Simulation summary

HSE06 on r2SCAN geometries gives a Ga atom (bonded to 4 O; 3.70 Å from the defect) at interstitial H (charge -1; as a hydroxyl; nearest metals Zn at 2.5 Å, Zn at 2.5 Å, Zn at 3.2 Å, Ga at 3.6 Å and In at 3.6 Å) in low-density amorphous structure of InGaZnO₄ at 4.75 grams per cubic centimetre (remark: such values missed their lab check; a learned potential made the glass; metals trap two of the electrons, and in HSE06 such forms are almost never as stable as charge +1) a ⁷¹Ga NMR quadrupolar coupling parameter C_Q of -25.0 MHz.